First-principles data

Compound, Space group, Case, Functional, Remark, Result
SiC, F-43m, "P on Si's site at the extrinsic stacking fault on (111), charge +1", PBEsol on r²SCAN geometries, not checked against measurements, "segregation energy (on the site nearest the fault plane, negative if bound, from the side of the polar fault on which the guest's energy is lower) 0.156 eV; segregation energy (on the lowest site near the fault, negative if bound, from the side of the polar fault on which the guest's energy is lower) 0.027 eV"
Si, P6_3/mmc, "substitutional S on the Si site at the I3 (T2) (0001) stacking fault, charge state 0", r²SCAN (VASP), not checked against measurements, "segregation energy (on the site nearest the fault plane, negative if bound) 0.107 eV; segregation energy (on the lowest site near the fault, negative if bound) -0.015 eV; change in the fault energy per 1% of sites (estimated for a dilute random solution) 7.1 mJ/m²"
Al3Sc, Pm-3m, "W substituting for Sc at the (111) coherent twin boundary, twinned by reflection", r²SCAN (VASP), not checked against measurements; the reference site may not be converged, "segregation energy (on the site nearest the fault plane, negative if bound) 0.043 eV; segregation energy (on the lowest site near the fault, negative if bound) -0.103 eV"
GaP, F-43m, "Zn on Ga's site at the coherent twin boundary on (111), a rotation twin, charge -1", HSE06 on r²SCAN geometries (VASP), not checked against measurements; uncertain by about 0.005 eV from the potential step across the fault, "segregation energy (on the site nearest the fault plane, negative if bound, from the side of the polar fault on which the guest's energy is lower) -0.003 eV; segregation energy (on the lowest site near the fault, negative if bound, from the side of the polar fault on which the guest's energy is lower) 0.001 eV"
Pt, Fm-3m, Cd on Pt's site at the coherent twin boundary on (111), DFT (r2SCAN), not checked against measurements, "segregation energy (on the site nearest the fault plane, negative if bound) -0.030 eV; segregation energy (on the lowest site near the fault, negative if bound) -0.069 eV"
W, Im-3m, Au on W's site at the top of the slip by 1/2[1-11] on (110), PBEsol on r²SCAN geometries, not checked against measurements; the reference site may not be converged, "segregation energy (on the site nearest the fault plane, negative if bound) -1.228 eV"
Al, Fm-3m, Cr_Al at the unstable stacking fault along the 1/6[11-2] slip path on (111), DFT (r2SCAN), not checked against measurements, "segregation energy (on the site nearest the fault plane, negative if bound) 0.074 eV; segregation energy (on the lowest site near the fault, negative if bound) -0.005 eV; change in the fault energy per 1% of sites (estimated for a dilute random solution) 4.0 mJ/m²"
Ru, P6_3/mmc, V_Ru at the coherent (10-12) twin interface, RPBE on r²SCAN geometries, not checked against measurements; the reference site may not be converged, "segregation energy (on the tighter site in the fault plane, negative if bound) -1.046 eV"
InN, P6_3mc, "Ge replacing In at the I1 fault, (0001) plane,, charge state +1", HSE06 on r²SCAN geometries, not checked against measurements, "segregation energy (on the site nearest the fault plane, negative if bound, from the side of the polar fault on which the guest's energy is lower) 0.037 eV; segregation energy (on the lowest site near the fault, negative if bound, from the side of the polar fault on which the guest's energy is lower) -0.003 eV"
GaN, P6_3mc, "Te replacing N at the I1 fault, (0001) plane,, charge state +1", HSE06 on r²SCAN geometries, not checked against measurements, "segregation energy (on the site nearest the fault plane, negative if bound, from the side of the polar fault on which the guest's energy is lower) -0.015 eV; segregation energy (on the lowest site near the fault, negative if bound, from the side of the polar fault on which the guest's energy is lower) -0.058 eV"
BAs, F-43m, "Be substituting for B at the (111) coherent twin boundary, rotational twin, charge state -1", PBEsol on rescaled r²SCAN geometries (VASP), not checked against measurements; uncertain by about 0.005 eV from the potential step across the fault, "segregation energy (on the site nearest the fault plane, negative if bound, from the side of the polar fault on which the guest's energy is lower) -0.011 eV; segregation energy (on the lowest site near the fault, negative if bound, from the side of the polar fault on which the guest's energy is lower) -0.028 eV"
BP, F-43m, "Ge substituting for B at the (111) coherent twin boundary, rotational twin, charge state +1", r²SCAN (VASP), not checked against measurements; uncertain by about 0.005 eV from the potential step across the fault, "segregation energy (on the site nearest the fault plane, negative if bound, from the side of the polar fault on which the guest's energy is lower) -0.089 eV"
Re, P6_3/mmc, rhodium on a rhenium site at an I2-type (0001) stacking fault, DFT (r2SCAN), not checked against measurements, "segregation energy (on the site nearest the fault plane, negative if bound) 0.216 eV; segregation energy (on the lowest site near the fault, negative if bound) -0.012 eV"
TiSi2, Fddd, "Pd substituting for Ti at the (001) stacking fault, 1/4[110] translation, with b the shortest axis and c the longest", DFT (r2SCAN), not checked against measurements, "segregation energy (on the site nearest the fault plane, negative if bound) -0.228 eV"
Rh, Fm-3m, Li on Rh's site at the intrinsic stacking fault on (111), PBEsol on r²SCAN geometries, not checked against measurements, "segregation energy (on the site nearest the fault plane, negative if bound) -0.231 eV"
CdTe, F-43m, "interstitial Na at the intrinsic stacking fault on (111), charge +1", HSE06 on r²SCAN geometries, not checked against measurements, "segregation energy (on the lowest site in the fault, negative if bound, from the side of the polar fault on which the guest's energy is lower) -0.163 eV"
Zr, P6_3/mmc, magnesium on a zirconium site at an I2-type (0001) stacking fault, PBEsol on r²SCAN geometries, not checked against measurements, "segregation energy (on the site nearest the fault plane, negative if bound) 0.001 eV; segregation energy (on the lowest site near the fault, negative if bound) -0.070 eV"
single F-for-Ta substitution 0.6 Å deep in the N-terminated ε-TaN(10-11) slab, -, F moves off-site on relaxation, BEEF-vdW on rescaled rev-vdW-DF2 geometries, "the same calculation in rev-vdW-DF2 missed its lab check on pure metals; metastable, as the impurity lies over 1 eV lower away from the site; reference state: metastable, as a structure with a displaced host atom lies lower", "segregation energy (from the like site 3.7 Å deep, negative if this site is favored) -3.51 eV"
BN, F-43m, "Y substituting for B at the (111) coherent twin boundary, rotational twin, charge state 0", HSE06 on r²SCAN geometries, not checked against measurements, "segregation energy (on the site nearest the fault plane, negative if bound) -0.165 eV; segregation energy (on the lowest site near the fault, negative if bound) -0.783 eV"
NiAl, Pm-3m, "substitutional Pt on the Ni sublattice at an anti-phase boundary on (110), displacement vector 1/2[1-11], after lateral displacement from the ideal structure", DFT (r2SCAN), not checked against measurements, "segregation energy (on the site nearest the fault plane, negative if bound) -0.232 eV"
AlP, F-43m, "gallium replacing aluminum at the intrinsic stacking fault on the (111) plane, charge state 0", HSE06 on r²SCAN geometries (VASP), not checked against measurements, "segregation energy (on the site nearest the fault plane, negative if bound) 0.008 eV; segregation energy (on the lowest site near the fault, negative if bound) 0.001 eV"
O in place of one Co atom 0.1 Å below the Co/Si-terminated CoSi(100) surface, -, O relaxes off the site, RPBE on rescaled rev-vdW-DF2 geometries, the same calculation in rev-vdW-DF2 missed its lab check on pure metals, "segregation energy (from the like site 4.3 Å deep, negative if this site is favored) -3.20 eV"
one B atom filling a monovacancy 1.2 Å beneath the Cu(110) surface, -, B moves off-site on relaxation, BEEF-vdW on rescaled rev-vdW-DF2 geometries, "the same calculation in rev-vdW-DF2 missed its lab check on pure metals; a whole plane shifted sideways, so it may depend on the slab's size; reference state: a whole plane shifted sideways, so it may depend on the slab's size", "segregation energy (from the like site 3.7 Å deep, negative if this site is favored) -0.36 eV"
AlN, P6_3mc, "thallium on an aluminum site at an I2-type (0001) stacking fault, charge state 0", DFT (r2SCAN), not checked against measurements, "segregation energy (on the site nearest the fault plane, negative if bound) -0.320 eV; change in the fault energy per 1% of sites (estimated for a dilute random solution) -6.7 mJ/m²"
GaSb, F-43m, "He interstitial at the (111) coherent twin boundary, rotational twin, charge state 0", PBEsol on r²SCAN geometries, not checked against measurements, "segregation energy (on the lowest site in the fault, negative if bound) -0.124 eV"
GaAs, F-43m, "substitutional Te on the As sublattice at an anti-phase boundary on (110), with an in-plane translation away from the ideal structure, q = +1", HSE06 on r²SCAN geometries (VASP), not checked against measurements, "segregation energy (on the site nearest the fault plane, negative if bound) 0.188 eV; segregation energy (on the lowest site near the fault, negative if bound) 0.002 eV"
ZnTe, F-43m, "Li interstitial at the (111) coherent twin boundary, rotational twin, charge state +1", DFT (r2SCAN), not checked against measurements, "segregation energy (on the lowest site in the fault, negative if bound, from the side of the polar fault on which the guest's energy is lower) -0.031 eV"
Ga in place of one Mo atom in the top plane of the Mo(100) surface, -, -, BEEF-vdW on rescaled rev-vdW-DF2 geometries, "the same calculation in rev-vdW-DF2 missed its lab check on pure metals; reference state: run without spin, though it may be magnetic", "segregation energy (from the like site 4.6 Å deep, negative if this site is favored) -1.95 eV"
MoSi2, I4/mmm, "Cr substituting for Mo at the (110) stacking fault, R = 1/4[1-11]", DFT (r2SCAN), not checked against measurements, "segregation energy (on the site nearest the fault plane, negative if bound) -0.122 eV"
"Br_Nb in NbSi2(10-12) (Si-terminated, site depth 3.3 Å)", -, Br moves off-site on relaxation, BEEF-vdW on rescaled rev-vdW-DF2 geometries, "the same calculation in rev-vdW-DF2 missed its lab check on pure metals; a host atom moved far off its site; metastable, as a structure with a displaced host atom lies over 1 eV lower; reference state: a host atom moved far off its site", "segregation energy (from the like site 4.1 Å deep, negative if this site is favored) -0.43 eV"
Ir, Fm-3m, Sn substituting for Ir at the (111) coherent twin boundary, RPBE on r²SCAN geometries, not checked against measurements, "segregation energy (on the site nearest the fault plane, negative if bound) -0.098 eV; segregation energy (on the lowest site near the fault, negative if bound) -0.092 eV"
Ta, Im-3m, Au on Ta's site at the top of the slip by 1/2[1-11] on (110), PBEsol on r²SCAN geometries, not checked against measurements, "segregation energy (on the site nearest the fault plane, negative if bound) 0.133 eV; segregation energy (on the lowest site near the fault, negative if bound) 0.049 eV"